Formula & Space group & System & Theory & Remark & Substitution energy [eV] \\
\hline
ordered Cd$_{0.75}$Zn$_{0.25}$S & P3m1 & Sb substitutional on Zn (Sb$_\text{Zn}$), -2.4% biaxial strain in the (0001) plane (indexed on the ordered cell), 1 in 4 & GGA-PBE & doubtful: it includes the strain energy of another functional's geometry & 3.3 \\
stishovite (silica) & P4$_{2}$/mnm & Al substitutional on Si (Al$_\text{Si}$), substitution level 1/8 & GGA-PBEsol & doubtful & 1.1 \\
Mg$_{16}$ScAl$_{12}$ & I$\bar{4}$3m & In substitutional on Mg (In$_\text{Mg}$) (16-fold site), substitution level 1/16 & SCAN & doubtful: it includes the strain energy of another functional's geometry & 0.0 \\
HfSnS3Se & P3m1 & As substituting for Se, 1 in 4 & r2SCAN+SOC & doubtful: it includes the strain energy of another functional's geometry & 2.4 \\
ordered MoSe$_{0.25}$Te$_{1.75}$ & P3m1 & As substitutional on Te (As$_\text{Te}$) (site 3 of 7), substitution level 1/21 & LDA & doubtful: it includes the strain energy of another functional's geometry & 0.6 \\
β-strontium disilicide & I4$_{1}$/amd & La substitutional on Sr (La$_\text{Sr}$), substitution level 1/10 & TPSS & doubtful: it includes the strain energy of another functional's geometry & -0.9 \\
Hf$_{2}$TiN$_{3}$ & C2/m & O substitutional on N (O$_\text{N}$) (site 2 of 2), substitution level 1/15 & GGA-PBEsol & - & -1.1 \\
wurtzite AlN & P63mc & Pb substituting for Al, under -1.5% of biaxial strain in the (0001) plane, 1 in 18 & GGA-PBE & - & 7.1 \\
CoNiSi4 & R-3m & In substituting for Si (10-fold site), 1 in 16 & LDA & - & 1.9 \\
La3Sn & Pm-3m & Al substituting for Sn, 1 in 8 & GGA-PBE & - & 1.1 \\
InGaSeTe & R3m & Bi substitutional on Te (Bi$_\text{Te}$), substitution level 1/7 & r2SCAN+D3(BJ) & - & 1.5 \\
Rb2PtCl4 (rubidium tetrachloroplatinate(II)) & P4/mmm & Au dopant on a Pt site, 1 in 4 & r²SCAN & - & 0.7 \\
Ti3Pd5 & P4/mmm & Li substituting for Pd (next to 5 Pd and 5 Ti), 1 in 20 & r²SCAN & doubtful: it includes the strain energy of another functional's geometry & 0.7 \\
KLiTe & P4/nmm & As substituting for Te, under -1% of biaxial strain in the (001) plane, 1 in 8 & r²SCAN & doubtful: it includes the strain energy of another functional's geometry & 2.7 \\
SnSi$_{2}$Ge$_{3}$ & P2 & B substitutional on Si (B$_\text{Si}$) (site 1 of 3), substitution level 1/8 & PET-OMat-S (machine-learned potential) & - & 0.8 \\
TaMoS$_{4}$ & P$\bar{6}$m2 & Sb substitutional on S (Sb$_\text{S}$) (next to 3 Ta), substitution level 1/16 & SevenNet-0 (machine-learned potential) & doubtful: it includes the strain energy of another functional's geometry & 1.4 \\
Li & Im-3m & Hf substituting for Li, 1 in 54 & GGA-PBE & - & 2.1 \\
WMoS$_{2}$Se$_{2}$ & P$\bar{6}$m2 & Fe substitutional on Mo (Fe$_\text{Mo}$), substitution level 1/4 & LAK & doubtful: it includes the strain energy of another functional's geometry & 3.4 \\
TiSnO$_{4}$ & I$\bar{4}$m2 & Sb substitutional on Sn (Sb$_\text{Sn}$), substitution level 1/5 & SevenNet-l3i5 (machine-learned potential) & - & 1.0 \\
InBP2 & R3m & Ti substituting for In, 1 in 7 & PET-OMat-S (machine-learned potential) & - & -2.4 \\
HfSiO$_{4}$ (hafnium silicate) & F$\bar{4}$3m & Ga substitutional on Si (Ga$_\text{Si}$), substitution level 1/4 & MACE-MPA-0 (machine-learned potential) & - & 4.7 \\
Ti2Ru3RhAl2 & P4/mmm & Au substituting for Rh, 1 in 4 & MACE-MPA-0 (machine-learned potential) & - & 1.3 \\
LaHg & P4/mmm & Ga substituting for Hg, under +3% of biaxial strain in the (001) plane, 1 in 16 & GGA-PBEsol & - & 0.0 \\
ordered Ge$_{0.9}$Si$_{0.1}$ & Cm & Sb substitutional on Ge (Sb$_\text{Ge}$) (site 3 of 9), substitution level 1/27 & PET-OMAD-S (machine-learned potential) & - & 0.7 \\
ordered Ge$_{0.75}$Si$_{0.25}$ & P$\bar{6}$m2 & Al substitutional on Si (Al$_\text{Si}$), substitution level 1/8 & PET-OMAD-S (machine-learned potential) & - & 0.2 \\
Zr$_{2}$TiSiO$_{8}$ & I$\bar{4}$m2 & Bi substitutional on Ti (Bi$_\text{Ti}$), substitution level 1/4 & GGA-PBEsol & doubtful: it includes the strain energy of another functional's geometry & 8.8 \\
AgGaNBr & R3m & Si substitutional on Ga (Si$_\text{Ga}$), substitution level 1/7 & GGA-PBE & doubtful: it includes the strain energy of another functional's geometry & -0.2 \\
CdHgBr4 & P-4m2 & Li substituting for Cd, under +2% of biaxial strain in the (001) plane, 1 in 4 & PBE+D3(BJ) & - & 0.2 \\
BaTiO$_{3}$ (barium titanate) & Cmm2 & H substitutional on O (H$_\text{O}$) (6-fold site), +2.4% biaxial strain in the (110) plane, 1/18 doping & GGA-PBE & - & 4.2 \\
ordered Si$_{0.5}$Ge$_{0.25}$Sn$_{0.25}$ & Pmm2 & vanadium substitutional on Si (next to 2 Si and 2 Sn), 1-in-16 doping, with -2.4% equibiaxial strain parallel to (001), a {001} plane of the underlying tetragonal lattice & PET-OMat-S (machine-learned potential) & - & 2.0 \\
kesterite-type copper zinc germanium selenide & - & Pt substitutional on Cu (Pt$_\text{Cu}$) (site 1 of 2), substitution level 1/8 & GGA-PBE & doubtful: it includes the strain energy of another functional's geometry & 1.1 \\
ordered Si$_{0.5}$Ge$_{0.5}$ & P$\bar{3}$m1 & B substitutional on Si (B$_\text{Si}$) (next to 4 Si), -1.2% biaxial strain in the (0001) plane, 1/16 doping & GGA-PBEsol & - & 0.6 \\